Simulation summary

Calculations on tetragonal Sr₂FeIr₄Ge₃ (space group P4̄m2) (-0.75% axial strain in the [110] direction) with DFT (r2SCAN) yield a density of states within about 0.2 eV of the Fermi level of 0.485 states/eV per atom, a spin polarisation near the Fermi level of -27.95 %, a largest spin moment on one atom of 3.243 μB, an energy relative to the unstrained cell of 0.549 meV/atom and a uniaxial stress, positive in tension of -1.217 GPa.